Simulation summary

- rock-salt CdS in Fm3̄m: LAK calculated Eg 1.1 eV [experiment: CdS (phase not stated): band gap 2.5 eV (macroscopic crystal)]
- LaYAl2O6 in R32, +1.2% biaxial strain in the (0001) plane: PBE0@PBE calculated Eg 7.4 eV
- AlGaIn₂S₅O in Cm, uniaxial [010] strain of -3.6%, laterally clamped: HSE06@PBE calculated Eg^dir 1.338 eV
- Fe2PtPdNi4 in Pmmm: PET-OMat-S (machine-learned potential) (remark: without LO-TO splitting) highest phonon wavenumber at q = 0 (without LO–TO splitting) 253 cm-1
- NiPtFe₂ in P2/m, uniaxial [010] strain of +3%, laterally clamped: LDA calculated Eg 0.0 eV
- D022 Al₃Ta, -1% [001] uniaxial strain: PET-OMat-S (machine-learned potential) (remark: without LO-TO splitting) highest phonon wavenumber at q = 0 (without LO–TO splitting) 347 cm-1
- ordered Ga₀.₂₅Al₀.₇₅As in Cm, sheared by +4.5% between the [001] and [010] axes: HSE06@PBE calculated Eg^dir 1.602 eV [experiment: unstrained Ga0.25Al0.75As (alloy, F-43m): smallest direct gap 2.42 eV (300 K, Schottky barrier photoresponse)]
- BaAuInAs2 in P3m1, -3% uniaxial strain along [0001]: PBEsol avg. transverse strain εT 0.530 %
- beta-Sn in I41/amd, +1% biaxial strain in the (001) plane: PET-MAD-S 1.6 (machine-learned potential) strain energy 1.688 meV atom⁻¹, direction-averaged in-plane stress σip (positive for tension) 0.960 GPa
- PbSiC₂ in P3m1: PBEsol volume 14 Å3/atom
- Al₆Cu₂Rh in P2/m: r²SCAN cell length a 5.054 angstrom, unit-cell parameter b 4.203 angstrom, lattice constant c 6.896 angstrom, density ρ 4.457 g/cm3, mean nearest-neighbour (NN) spacing 2.501 angstrom, conventional-cell β 94.72 deg
- Ir₃TiO₈ in P2/m, +3% [001] uniaxial strain: SevenNet-0 (machine-learned potential) volume 11 Å3/atom
- ReWS₄ in P6̄m2: LDA mean density of states in a window of roughly ±0.2 eV centred on EF 0.534 states/eV per atom
- Al₂NP in P3m1: PBE (remark: without LO-TO splitting) highest phonon wavenumber at q = 0 (without LO–TO splitting) 630 cm-1
- GaSc₃O₆ in R3, constrained to the In₃GaO₆ lattice: PBE calculated Eg 4.0 eV
- ScIn₅N₆ in P31m: LDA volume 15 Å3/atom